First-principles data

With HSE06-D3(BJ)//r2SCAN+rVV10 with a ωB97M-V cluster correction, we obtain for the etch step (*Ge)SiF3 + HF(g) → *GeH + SiF4(g) (HF breaking the last Si-Ge back bond; once the site has reacted with 2 F2; Ge in place of two of the site's Si neighbours) on Si(100)-(2×1) surface with every surface dimer terminated by one F per atom (1.18 nm^2 surface supercell) (remark: not checked against measurements; other bonds change too) an overall reaction energy, separated reactants to separated products of -1.21 eV, a final-state energy before desorption, relative to the separated reactants of -1.60 eV and a desorption energy of the gaseous reaction product of 0.39 eV.
Calculations on the reaction O2* → 2 O* on Ir(111) precovered with 1.9 (MeCp) per nm² (cell cross-section 1.61 nm^2) with RPBE//rev-vdW-DF2 (remark: not checked against measurements) yield an energy of reaction with all species adsorbed separately of -1.87 eV.
With RPBE//rev-vdW-DF2, we obtain for the dissociation of CH3CHCH* into CH3CCH* and H* on N-terminated ε-TaN(10-11) (remark: not checked against measurements) an energy of reaction with all species adsorbed separately of -0.82 eV.
Calculations on the reaction Ru(tmm)(CO)3 → Ru(tmm)(CO)2* + CO (Ru(tmm)(CO)3 = tricarbonyl(trimethylenemethane)ruthenium) at a full inhibitor layer of 3-hexyne (bound by hexyne + H* → C6H11*; 2.5 per nm²) on a-HfO2 with an OH site density of 6.7 sites/nm² (simulation cell cross-section 1.19 nm²) with rev-vdW-DF2//r2SCAN+rVV10 (remark: not checked against measurements; one patch of a glass that a learned potential made; the separated products may be too high) yield an overall reaction energy, separated reactants to separated products of 2.28 eV.
Calculations on the reaction Mg-O + HF → Mg-F + H-O of one molecule with one Mg-O bond in amorphous MgSiO3 (at one 2.03 Å bond picked as typical, with the attacked Mg bonded to 5 O, and the leaving O to 1 Si and 2 Mg at angles of 121° and 124° to the bond) with r2SCAN+rVV10 (remark: this method missed its lab check on reaction energies; a learned potential made the glass; other bonds change too; the search is unsure in glasses with a metal; the molecule falls apart with no barrier; the attacked bond doesn't fully break) yield a reaction energy ΔE referenced to the isolated molecule and the bare glass, negative if favorable of -0.65 eV.
Calculations on the reaction MoOI* → MoO* + I* on Si-terminated tetragonal MoSi2(112) with r2SCAN+rVV10//rev-vdW-DF2 (remark: this method puts whole depositions too far uphill) yield an energy of reaction with all species adsorbed separately of 0.30 eV.
Calculations on *CH3CH2CH → *CH3CH2C + *H over Mo(110) with optB88-vdW//rev-vdW-DF2 (remark: not checked against measurements) yield an energy of reaction with all species adsorbed separately of -0.77 eV.
With optB88-vdW//r2SCAN+rVV10, we obtain for the reaction Mo(CO)5* + H2 → Mo(CO)4(H2)* + CO on amorphous MoO3 with 4.1 OH per nm² (a model of molybdenum's native oxide), carrying the product of Mo(CO)6 → Mo(CO)5* + CO (simulation cell cross-section 1.46 nm²) (remark: not checked against measurements; its electronic state is in doubt; one patch of a glass that a learned potential made; the precursor's own reaction is doubtful) an overall reaction energy, separated reactants to separated products of 0.98 eV.
With optB88-vdW//rev-vdW-DF2, we obtain for the reaction Cu(hfac)(cod)* → Cu(cod)* + hfac* on Cu(111) (cod: 1,5-cyclooctadiene, hfac: hexafluoroacetylacetonate) (remark: this method puts whole depositions too far uphill) an energy of reaction with all species adsorbed separately of 0.00 eV.
With rev-vdW-DF2//r2SCAN+rVV10, we obtain for the reaction HfCl4 → HfCl4* (between the inhibitors) at a full inhibitor layer of (dimethylamino)trimethylsilane (bound by SiMe3(NMe2) + H* → SiC3H9* + C2H7N; 3.4 per nm²), less one molecule per cell, on amorphous InGaZnO4 with 6.9 OH per nm² (1.16 nm² cell) (remark: not checked against measurements; one patch of a glass that a learned potential made; the slab has a lower form) a reaction energy to the adsorbed products, relative to the separated reactants of -1.78 eV.
With RPBE//rev-vdW-DF2, we obtain for RuCl2(CO)2(a) → RuCl2(CO)(a) + CO(a) on chlorine-precovered ruthenium (0001) at 5.9 Cl nm⁻² (cell cross-section 1.02 nm^2) (remark: this method puts whole depositions too far uphill; an adsorbed state may be short-lived) an energy of reaction with all species adsorbed separately of -0.50 eV.
With r2SCAN+rVV10, we obtain for the reaction Si-O + H2O → Si-OH + H-O of one molecule with one Si-O bond in amorphous-phase Y2Si2O7 (minimum from a search over such bonds) (remark: this method missed its lab check on reaction energies; a learned potential made the glass; the search is unsure in glasses with a metal) a reaction energy ΔE referenced to the isolated molecule and the bare glass, negative if favorable of -1.07 eV.
Calculations on the reaction Cl* + H* → HCl(g) (recombinative desorption; both atoms leave one Ge atom) with both atoms from the first of two neighbouring top atoms that aren't dimerised (GeH-Cl and GeH-H) on Ge(001)-(2×1):H surface, apart from the reacting sites (periodic surface cell, 2.56 nm²) with ωB97M-V//r2SCAN+rVV10 (remark: not checked against measurements) yield a net reaction energy to the desorbed, separated products of 1.63 eV, a ΔE_rxn (adsorbed products, before desorption) of 1.48 eV and an energy cost of desorbing the gaseous product from the surface of 0.15 eV.
Calculations on CH2NCCH(ads) → CH2NCC(ads) + H(ads) on NiSi(111) with mixed Ni/Si termination with r2SCAN+rVV10//rev-vdW-DF2 (remark: not checked against measurements) yield an energy of reaction with all species adsorbed separately of 0.30 eV.
With optB88-vdW//rev-vdW-DF2, we obtain for the reaction Al(N(CH3)2)(CH3)* → Al(N(CH3)2)* + CH3* on Al-terminated γ-TiAl(110) (remark: this method puts whole depositions too far uphill) an energy of reaction with all species adsorbed separately of 0.86 eV.
With r2SCAN+rVV10//rev-vdW-DF2, we obtain for the reaction Ta(CH3)Cl* → TaCl* + CH3* on Si-terminated TaSi2(10-12) (remark: this method puts whole depositions too far uphill) an energy of reaction with all species adsorbed separately of -0.57 eV.
With r2SCAN+rVV10//rev-vdW-DF2, we obtain for Nb(CH3)2(a) → Nb(CH3)(a) + CH3(a) at the Si-terminated NbSi2(10-12) surface (remark: this method puts whole depositions too far uphill; a bond is so stretched that an adsorbate may be little more than its pieces) an energy of reaction with all species adsorbed separately of -0.51 eV.
With r2SCAN+rVV10//rev-vdW-DF2, we obtain for the reaction CH3NH2* → CH2NH2* + H* on Si-terminated MnP-type RhSi(011) (axes b < a < c) (remark: not checked against measurements) an energy of reaction with all species adsorbed separately of 0.53 eV.
With rev-vdW-DF2, we obtain for the elementary step SiH4(ad) → SiH3(ad) + H(ad) on acac-modified Rh(111) (ligand density 1.9 nm⁻²) (1.57 nm² cell, acac: acetylacetonate) (remark: not checked against measurements; an adsorbed state may be short-lived; it may split as it lands) an energy of reaction with all species adsorbed separately of -1.97 eV.
With ωB97M-V//r2SCAN+rVV10, we obtain for the reaction O-H* + SiH(NMe2)3 → O-Si(NMe2)3* + H2 (SiH(NMe2)3 = tris(dimethylamino)silane) on methylated amorphous SiO2 (a model of SiOCH), with 2.8 Si-CH3 and 1.4 OH per nm² (1.45 nm² cell) (remark: not checked against measurements; one patch of a glass that a learned potential made; the slab may have a lower form) a reaction energy to the adsorbed products, relative to the separated reactants of -1.92 eV, an overall reaction energy, separated reactants to separated products of -1.81 eV and a reaction energy for desorption of the gaseous product of 0.11 eV.
With optB88-vdW//rev-vdW-DF2, we obtain for SiH2OC(CH3)(CHC(CH3)(O))(ads) → SiHOC(CH3)(CHC(CH3)(O))(ads) + H(ads) on CoSi2(110) (Co/Si-terminated) (remark: not checked against measurements) an energy of reaction with all species adsorbed separately of 0.13 eV.
Calculations on the reaction AlH(N(CH3)3)* → Al(N(CH3)3)* + H* on Al/Sc-terminated Al3Sc(111) with RPBE//rev-vdW-DF2 (remark: this method puts whole depositions too far uphill) yield an energy of reaction with all species adsorbed separately of -0.33 eV.
With rev-vdW-DF2, we obtain for cleavage of CH2CCH* into CH2* and CHC* on IrSi(011) terminated by Si (axis convention b < a < c) (remark: not checked against measurements) an energy of reaction with all species adsorbed separately of 0.44 eV.
Calculations on the elementary step SiClN(CH3)2* → SiN(CH3)2* + Cl* on the Ni-terminated (100) surface of δ-Ni2Si (axes b < a < c) with optB88-vdW//rev-vdW-DF2 (remark: not checked against measurements) yield an energy of reaction with all species adsorbed separately of 0.11 eV.